1. amorphous InGaZnO4, In atom (bonded to 5 O and 1 H; to 6 O without the defect; 2.25 Å from the defect) at an O vacancy holding one H (charge -1; as H on metal; the missing O was bonded to 3 In and 1 Ga; nearest metals In at 2.1 Å, In at 2.3 Å, Ga at 2.4 Å, In at 2.6 Å and Ga at 3.7 Å): HSE06 on r2SCAN geometries (remark: such values missed their lab check, which had only other elements; a learned potential made the glass; metals trap two of the electrons, and in HSE06 such forms are almost never as stable as charge +1) ¹¹⁵In C_Q 330 MHz